crystal & symmetry & system & functional & volume [Å³ per atom] \\
\hline
tetragonal UPtGa$_5$ & #123 & - & DFT-PBEsol & 18 \\
rhombohedral Sc$_2$InO & #166 & - & DFT-r2SCAN & 17 \\
rhombohedral ordered GaAs$_{0.4}$Sb$_{0.6}$ & #160 & (0001) biaxial strain, ε = +1.5% & vdW-DF & 30 \\
cubic MgHfCu$_4$ & #216 & - & DFT-r2SCAN & 14 \\